Computed values

monoclinic HfO₂, C in an interstitial position, spin magnetic moments of 0 and 1 μB in charge states 0 and -1, respectively, metastable in charge state 0 by DFT-r2SCAN (remark: one charge is never the lowest (negative U)) -> mass-weighted displacement ΔQ between charge states 0 and -1 3.32 amu^½ Å, maximum atomic displacement between charge states 0 and -1 0.42 angstrom
Si, substitutional Ag, net spin moment: 1 μB for charge 0, 2 μB for charge -1 by DFT-HSE06 (remark: the spin is unsure) -> mass-weighted displacement ΔQ between charge states 0 and -1 1.73 amu^½ Å, maximum atomic displacement between charge states 0 and -1 0.11 angstrom